Computed values

When chlorine interstitial in low-density a-InGaZnO₄ with a density of 4.75 g cm⁻³ (charge -1, as a chloride ion, with Cl bonded to Zn at 2.28 Å, In at 2.83 Å, In at 2.98 Å) is calculated with r²SCAN (remark: a learned potential made the glass), the highest harmonic wavenumber of the defect's atoms, with the host held is 249 cm-1 and the Bader charge of that Cl is -0.66 e.
When tetrakis(dimethylamido)molybdenum adsorbed on a full inhibitor layer of (dimethylamino)trimethylsilane (bound by SiMe3(NMe2) + H* → SiC3H9* + C2H7N; 2.8 per nm²) on non-crystalline SiO₂ with 4.1 surface OH groups per square nanometer (1.45 nm² cell) is calculated with r2SCAN+rVV10 (remark: one patch of a glass that a learned potential made; the slab has a lower form), the shortest distance from the molecule's H to an inhibitor's H is 2.13 Å, the height of the precursor's Mo above the undisturbed layer's top heavy atom is 2.2 Å and the net Bader charge of the adsorbed molecule is 0.01 e.
We ran r2SCAN on HSE06 geometries on aluminum at the silicon position in hafnon (HfSiO₄) (charge 0, spin 1/2, about Cs symmetry, nucleus: Si with 4 O at 1.62 to 1.64 Å, 3.95 Å from the atom with the most spin) (remark: a lower, rearranged state exists) and found that its net spin on the atom (in its Voronoi cell) is 0.000 electrons.
We ran r2SCAN ΔSCF on r2SCAN+rVV10 geometries on an N atom (bonded to 2 C and Zr; one of 2 alike) of intact adsorbed ZrCp(NMe2)3 on Ru(0001) with a quarter monolayer of atomic oxygen adsorbed at hcp hollows in a (2×2) arrangement (coverage 0.99 per nm²) (remark: not checked against measurements) and found that its initial-state part of the N 1s shift (relative to N bonded to 2 C and Zr in gaseous ZrCp(NMe2)3, after adding the adsorbate-free surface's work function) is 1.74 eV.
When the etch reaction NiCl2(s) + dmpe(g) → NiCl2(dmpe)(g) (dmpe = 1,2-bis(dimethylphosphino)ethane) of crystalline NiCl₂ in R-3m is calculated with r2SCAN+rVV10 (remark: another spin state is close in energy), the overall reaction energy per atom removed is -0.53 eV.
We ran PBE0-D3(BJ)/SMD//B3LYP-D4 on the aqueous cleavage of the Ge-H bond of GeH(GeH3)2-H (a cluster model of germanium) by F⁻ (4 further explicit waters, etchant at 1 mol/L, direct path with no adduct) (remark: this method missed its lab check; the change with temperature is unreliable; ωB97M-V's barriers for Ge and SiGe are far above those from measured etch rates) and found that its log10 of the Eyring rate per bond in s⁻¹ (80 °C, 1 mol/L of etchant) is -12.5.
When the reaction 2 Ru(C6H6)(chd)(g) + 3 SiH2I2(g) → Ru2Si3(s) + 4 C6H6(g) + 5 H2(g) + 3 I2(g) (chd: 1,3-cyclohexadiene) is calculated with r2SCAN+rVV10//rev-vdW-DF2 (remark: this method missed its lab check, putting depositions too far uphill), the electronic reaction energy is -0.94 eV, the reaction free energy with each gas at 1 bar (200 °C) is -5.46 eV, the reaction free energy with each gas at 1 bar (300 °C) is -6.27 eV and the reaction free energy with each gas at 1 bar (400 °C) is -7.09 eV.
When the etch step (*Si)(*SiF)2SiF + HF(g) → (*SiF)2SiF2 + *SiH (HF breaking the Si-Si back bond) on Si(110) with a monolayer of F (one on each outermost Si atom) (1.25 nm² cell) is calculated with r2SCAN+rVV10 (remark: not checked against measurements), the adsorption energy before reaction (negative if bound) is -0.29 eV and the reaction energy (from the separated reactants to the product) is -0.88 eV.
When an O atom (bonded to 1 In and 2 Ga at 1.87 to 2.15 Å) in amorphous In-Ga-Zn oxide (In:Ga:Zn = 5:1:3) (defect-free, quenched sample 4) is calculated with LAK on r2SCAN geometries (remark: such values missed their lab check; a learned potential made the glass), the quadrupole coupling C_Q of ¹⁷O is 4.31 MHz.
When ZrOs₂ in No. 194 (r2SCAN structure) is calculated with HSE, the product ρλ of resistivity and mean free path (constant mean free path, along a) is 21.1 ×10⁻¹⁶ Ω m², the product ρλ of resistivity and mean free path (constant mean free path, along c) is 11.7 ×10⁻¹⁶ Ω m² and the product ρλ of resistivity and mean free path (constant mean free path, from the conductivity's mean over directions) is 16.7 ×10⁻¹⁶ Ω m².
We ran ωB97M-V//ωB97X-D3(BJ) on the gas-phase dissociative ionization e⁻ + Mo(CO)4(SMe2) → Mo(CO)4 + Me2S⁺ + 2 e⁻ (remark: not checked against measurements) and found that its thermochemical threshold energy at 0 K is 9.93 eV.
When the protolysis reaction AlCl₃(g) + (CH₃)₃CNH₂(g) → Al((CH₃)₃CNH)Cl₂(g) + HCl(g) is calculated with collision-limit rate theory on ωB97M-V//ωB97X-D3(BJ) (remark: this method missed its lab check on rates; no saddle was found, and the real rate may be far lower; the pair may be trapped as a complex), the log10 of an upper bound on the reaction probability per collision (100 °C, high-pressure limit) is -8.3, the log10 of an upper bound on the reaction probability per collision (200 °C, high-pressure limit) is -6.9, the log10 of an upper bound on the reaction probability per collision (300 °C, high-pressure limit) is -5.9 and the log10 of an upper bound on the reaction probability per collision (400 °C, high-pressure limit) is -5.2.
When adsorbed HCl on Ni/Si-terminated NiSi(111) is calculated with RPBE//rev-vdW-DF2 (remark: the same calculation in rev-vdW-DF2 missed its lab check), the adsorption energy (negative if bound) is 0.04 eV.
When the reaction Al(CH3CH(CH2)CH3)(CH2CHCH2)* → Al(CH2CHCH2)* + CH3CH(CH2)CH3* on Al/Rh-terminated RhAl(110) is calculated with RPBE//rev-vdW-DF2, the activation barrier from the adsorbed reactant is 0.95 eV.
When cubic zinc-blende GaN with 8.33% of the cations substituted by Mg and 8.33% by Ti (stress-free, one quasi-random Ga40Mg4Ti4N48 cell) is calculated with LDA (remark: not checked against measurements), the energy relative to the wurtzite phase is 4.5 meV per formula unit.
We ran ωB97M-V//r2SCAN+rVV10 on the reaction O-H* + HfCl4 → O-HfCl3* + HCl on amorphous Si₂N₂O surface model with NH₂, OH and NH groups at respective areal densities of 1.7, 3.4 and 3.4 nm⁻² (1.18 nm² cell) (remark: r2SCAN+rVV10 missed its lab check on barriers; its edge-sharing tetrahedra may be unusually reactive; one patch of a glass that a learned potential made; the saddle may be that of another motion; the slab has a lower form) and found that its transition-state energy (relative to the separated reactants) is -0.91 eV.
When bromine at the oxygen position in MgO (charge +1, no free-carrier scattering, 1e20 defects/cm³) is calculated with r2SCAN + T-matrix and Boltzmann transport (remark: this method missed its lab check on dopants that give free carriers), the mean phonon-defect scattering rate from the mass change alone (2 THz) is 0.74 ns⁻¹, the mean phonon-defect scattering rate from the mass change alone (3 THz) is 5.4 ns⁻¹, the mean phonon-defect scattering rate from the mass change alone (4 THz) is 33 ns⁻¹, the mean phonon-defect scattering rate from the mass change alone (6 THz) is 170 ns⁻¹, the mean phonon-defect scattering rate from the mass change alone (8 THz) is 30 ns⁻¹ and the mean phonon-defect scattering rate from the mass change alone (12 THz) is 18 ns⁻¹.
When diffusion of P along the fcc Cu Σ5 (210)[001] symmetric tilt GB is calculated with GGA-PBEsol (remark: the same calculation in r2SCAN missed its lab check), the segregation energy from its most stable site in bulk Cu (negative if bound) is -0.85 eV.
When silicon at the gallium position in GaAs (in its lowest form at each charge) is calculated with HSE, the isotropic principal value of the elastic dipole (positive if it expands the crystal) (charge +1, Fermi level at the valence band top) is -1.1 eV.
When an isolated slab with 5 metal-atom layers built from bulk ferroelectric Pca21 ZrO₂ in the (111) orientation (polar axis c, with 2 × (O replaced by 2 F) on each face per 46 Å² cell) is calculated with PBEsol on r2SCAN+rVV10 geometries (remark: not checked against measurements; includes the effect of the field from its faces' net charge; it may have no barrier to the lower form; only metastable), the excess energy per surface area (mean of both faces, relative to the crystal and free HF and H2O at 0 K) is -0.063 J/m², the energy relative to the bulk monoclinic (P21/c) phase and free HF and H2O at 0 K is 34.2 meV per cation and the energy change from the bare film (per O replaced by 2 F, taking up HF and giving off H2O, negative if favorable) is -1.934 eV.
When one Cl atom replacing one O atom in amorphous In-Ga-Zn oxide (In:Ga:Zn atomic ratio 3:1:1) (at an O site originally bonded to Zn at 2.07 Å, In at 2.12 Å, In at 2.16 Å, In at 2.22 Å, Fermi level at the conduction band minimum, against ½Cl2 and ½O2) is calculated with DD-PBE0 (remark: a learned potential made the glass; not checked against measurements; one site in one model; the ion has left its site, so it's more like an interstitial near a neutral vacancy), the formation energy (charge -1) is 3.88 eV.
When Li-B co-doped wurtzite ZnO with 4.17% Li and 4.17% B on the cation sites (stress-free, one quasi-random Zn44Li2B2O48 cell) is calculated with r2SCAN+rVV10, the mean Born effective charge of Zn (perpendicular to c) is 2.07 e, the mean Born effective charge of Zn (along c) is 2.12 e, the mean Born effective charge of Li (perpendicular to c) is 1.03 e, the mean Born effective charge of Li (along c) is 1.10 e, the mean Born effective charge of B (perpendicular to c) is 2.66 e and the mean Born effective charge of B (along c) is 2.58 e.
We ran r2SCAN+rVV10 on 4H-SiC(0001), with one H on each top Si atom, after adsorbing 6.1 H per nm² (0.98 nm² cell) (remark: a rebuilt layer, which a real surface needn't reach; on the hexagonally stacked one of this polytype's two terraces; this method missed its lab check on level shifts) and found that its highest occupied level of the slab's upper half (relative to vacuum) is -6.04 eV and its lowest unoccupied level of the slab's upper half (relative to vacuum) is -3.08 eV.
We ran rev-vdW-DF2 on the HN(CH₃)₂ adsorbate on Co(0001) and found that its zero-point energy change on adsorption is 0.06 eV, its net Bader charge on the adsorbate is 0.07 e, its work function change on adsorption (one adsorbate per 0.85 nm²) is -1.19 eV and its highest harmonic wavenumber of the adsorbate is 3301 cm-1.
We ran rev-vdW-DF2 on the Mo(CO)₂(NO) adsorbate on Mo(321) (remark: some starts fell apart, so it may be short-lived) and found that its shortest bond from adsorbate Mo to surface Mo is 2.62 Å, its shortest bond from adsorbate C to surface Mo is 2.24 Å, its shortest bond from adsorbate O to surface Mo is 2.09 Å, its shortest bond from adsorbate N to surface Mo is 2.09 Å, its longest Mo-C bond length within the adsorbate is 2.15 Å and its longest C-O bond length within the adsorbate is 1.41 Å.
We ran ωB97X-D3(BJ) on gaseous MgHEt (name: ethylhydridomagnesium) and found that its Hirshfeld charge on the Mg atom is 0.59 e, its Hirshfeld charge on the lone H on the central Mg is -0.26 e and its Hirshfeld charge on the ethyl ligand is -0.32 e.
We ran RPBE//rev-vdW-DF2 on Al–N(CH₃)₂ bond cleavage in Al(N(CH₃)₂)* to give Al* + N(CH₃)₂* on the Al-terminated (110) surface of Al₃Ti (remark: this method puts whole depositions too far uphill) and found that its reaction energy (each species adsorbed separately) is -0.20 eV.
When AlCl₃ on the TiN(111) surface passivated by 1 ML of oxygen in the next nitrogen lattice sites, a third of it O-H groups and the rest bare O (coverage 1.08 per nm², intact) is calculated with r2SCAN+rVV10 (remark: not checked against measurements; an idealized termination; counts from the monomer, though the vapour can be largely dimers), the adsorption energy (negative if bound) is -2.54 eV.
We ran LDA on PBEsol geometries on randomly placed Zr atoms on Al sites in ZrAl in Cmcm (6.2 per 100 lattice sites, or 12% of the Al sites) and found that its density of states at the Fermi level is 0.76 states/(eV atom).
We ran ωB97M-V/SMD//B3LYP-D4 with no outer waters on the aqueous conversion of [Bi(NH3)4(H2O)4]³⁺ (distorted dodecahedral, singlet) to [Bi(NH3)4]³⁺ (seesaw, singlet) (balanced by liquid water) (remark: not checked against measurements) and found that its standard Gibbs energy change at 25 °C is 5.5 kJ/mol.
When the gas-phase dissociative ionization e⁻ + AsHEt → AsH + C2H5⁺ + 2 e⁻ is calculated with r2SCAN-D4//ωB97X-D3(BJ) (remark: not checked against measurements), the thermochemical threshold energy at 0 K is 10.52 eV.
We ran r2SCAN+rVV10 on initially bare Si0.5Ge0.5(100), with buckled dimers (p(2×2)), after adsorbing 1.6 HF per nm² (1.23 nm² cell) (remark: one random arrangement of the alloy) and found that its number of broken back bonds in the cell is 0.0.